Within r²SCANh, AgB3S5 (P1) is found to have a mean atomic volume of 19.1 A^3/atom.
Within PBE, SiB4N5 (C2) is found to have a mean atomic volume of 11.0 A^3/atom.